Simulation summary

[TASK] interstitial H near the interface of HfO2 on In-terminated InP(001), 1.5 Å into the InP from interface 2, the lower cation-terminated (001) face of InP against HfO2, bonded to 1 P at charge +1, bonded to 1 P at charge -1 (remark: one site in one model; one charge is only metastable; a charge may be bound only by the small cell; the same calculation in HSE06 missed its lab check): transition level above valence band of InP (+1/0) = 1.88 eV